First-principles data

crystal	space group	case	theory	average lateral strain [%]
MnFe6Pt2Pd	P4mm	+0.5% uniaxial strain along [001]	GGA-PBEsol	-0.208
Ge2SbScTe5	P3m1	under uniaxial strain of +1% in the [1-100] direction	rev-vdW-DF2	-0.277
ScV2N2Br	P-6m2	under uniaxial strain of +1.5% in the [1-100] direction	GGA-PBEsol	-0.245
Sn3SSe5	P3m1	under uniaxial strain of -3% in the [0001] direction	PBE+D3(BJ)	0.459
CuAu-ordered InGaP2	P-4m2	-0.75% uniaxial strain along [110]	GGA-PBEsol	0.254
ScTaPd6	P4/mmm	under uniaxial strain of +3% in the [110] direction	GGA-PBEsol	-0.858
chalcopyrite-type zinc germanium phosphide	-	under uniaxial strain of +0.5% in the [001] direction	GGA-PBEsol	-0.157
Pb2NbTiO6	P4/mmm	under uniaxial strain of +2% in the [110] direction	GGA-PBE	-0.660
ScInB2O6	R-3	under uniaxial strain of +2.4% in the [1-100] direction	GGA-PBEsol	-0.835
BST50	P4/mmm	under uniaxial strain of -3% in the [001] direction	GGA-PBEsol	0.775
In4SiGe3O14	R-3m	under uniaxial strain of -2% in the [1-100] direction	GGA-PBE	0.685
tetragonal PbTiO3	P4mm	+0.8% uniaxial strain along [110]	GGA-PBEsol	-0.552